Within r²SCAN+rVV10, AgAlS2 in Pna21 (no spin) is found to have an E_form of -0.90 eV per atom.

hexagonal Pt₂Sn₃ in P6₃/mmc, no. 194 was studied in r²SCAN, where its E_form equals -0.51 eV per atom.

monoclinic Mg₃Be₄Te₇ in P2₁, no. 4 was studied in r²SCAN+rVV10, where its volumetric mass density equals 4.45 g/cm^3, its decomposition energy (negative if stable) equals 38 meV atom⁻¹ and its atomisation energy per atom equals 3.42 eV per atom.

cubic V₈C₇ in P4₃32, no. 212 was studied in r²SCAN, where its V/N equals 9.5 A^3/atom.